DFT results

NiGaSbS4 (space group Pmc21) by r2SCAN+rVV10 => maximum atomic magnetic moment μ_max 1.42 Bohr magnetons, saturation magnetic polarisation J_s 0.00 T, magnetic energy difference ΔE = E_other − E_FM (lowest-energy other order) -8.7 meV per magnetic atom